Computed values

DD-r2SCANH with spin-orbit coupling gives triclinic Ca2SnS4 (calcium tin sulfide) in P-1 a calculated VBM–CBM gap of 1.63 eV. In experiments on Ca2SnS4 (orthorhombic), the band gap is 2.32 eV.

DD-r2SCANH gives CaC2 in C2/m a calculated VBM–CBM gap of 1.42 eV.

r2SCAN+rVV10 predicts that YSe2F in P21/c has a calculated VBM–CBM gap of 1.39 eV.

r2SCAN gives tetragonal Cr3SnN (chromium tin nitride) in P-4m2 a calculated VBM–CBM gap of 0.00 eV.